Calculated properties

r2SCAN+rVV10 predicts that a 180° domain wall of (110) orientation in Zr0.75Hf0.25O2 in its polar orthorhombic Pca2_1 structure (with the tetragonal pattern kept and the polar layers in register, cations ordered with one Hf in each 12-atom cell) (remark: not checked against measurements) has a polarization step across the wall, oxygen staying in its cation tetrahedron of 107.8 μC/cm² and an expansion perpendicular to the domain wall of 1 pm.
DFT-r2SCAN predicts that the 180° domain wall on (010) in polar orthorhombic (Pca21) HfO2 (with the tetragonal pattern reversed and the polar layers in register, which is locally Pbca, at -2% biaxial strain across the polar axis) (remark: not checked against measurements) has a polarization jump across the wall, with O passing through the cation plane of 135.4 μC/cm².
r2SCAN+rVV10 predicts that the 180° domain wall on the (21-30) plane in wurtzite AgI (IDB* wall with one kink per 2.5 unit cells, moving by kink propagation) (remark: not checked against measurements) has a polarisation change across the domain wall of 43.6 μC/cm².
r2SCAN+rVV10 predicts that the 180° domain wall on the (11-20) plane in wurtzite CuBr (armchair IDB, ε11 = ε22 = -3% (3 = polar axis)) (remark: not checked against measurements) has a polarisation change across the domain wall of 69.3 μC/cm².
DFT-PBEsol predicts that a 180° domain wall of (010) orientation in ZrO2 in its polar orthorhombic Pca2_1 structure (with the tetragonal pattern kept and the polar layers in register) (remark: not checked against measurements) has a polarization jump across the wall, with O passing through the cation plane of 132.6 μC/cm².
DFT-PBEsol predicts that a 180° domain wall of (010) orientation in Hf0.5Zr0.5O2 in its polar orthorhombic Pca2_1 structure (with the tetragonal pattern reversed and the polar layers in register, which is locally Pbca, cations ordered in planes that alternate along b) (remark: not checked against measurements) has a polarization step across the wall, oxygen staying in its cation tetrahedron of 109.1 μC/cm².
r2SCAN+rVV10 predicts that the 180° domain wall on (10-10) in R3c LiTaO3 (the X wall, at +2% biaxial strain across the polar axis) (remark: not checked against measurements) has a polarisation change across the domain wall of 112.9 μC/cm², an expansion perpendicular to the domain wall of 1 pm and a largest Bloch-like polar displacement in the wall of 0.000 Å.